compound	symmetry	system	functional	result
rhombohedral graphite (carbon)	R-3m, #166	point defect Li_C, sublattice concentration 1/50	r²SCAN+rVV10	net spin magnetic moment per cell 3 Bohr magnetons; largest local magnetic moment (spin contribution) 0.378 Bohr magnetons
tetragonal Pt3Co2(110) surface	I4/mmm, #139	5.7 Å slab	HSE06 hybrid DFT	vacuum work function 5.0 eV
MnTaTi	-	(110) film, ≈11-Å-thick layer	r2SCAN meta-GGA	vacuum work function 4.6 eV
VMoO5	Cm	(010) surface, 3.7 Å film	HSE06 hybrid DFT	magnetic moment 0.1 μB/atom